Calculated properties

compound; symmetry; system; theory; average transverse strain [%]
Zr2Al4C5; R-3m; ε_[1-100] = +0.5%, uniaxial; r²SCAN; -0.105
ordered InP0.8Sb0.2; I-4m2; ε_[001] = -1.5%, uniaxial; r²SCAN; 0.533
TaW2SnS8; P3m1; +2% uniaxial strain along [11-20]; r²SCAN+D3(BJ); -0.407
ReUB3; P6_3/mmc; ε_[11-20] = +2.4%, uniaxial; r²SCAN; -0.437
SnMg2SiN4; I-42m; ε_[001] = +0.5%, uniaxial; HSE06; -0.155
W2B; I4/mcm; ε_[001] = -0.75%, uniaxial; r²SCAN; 0.244
ilmenite CdSnO3; R-3; +1.2% uniaxial strain along [1-100]; HSE06; -0.424
In6TeSe2S3; P3m1; ε_[11-20] = -2%, uniaxial; HSE06+D3; 0.442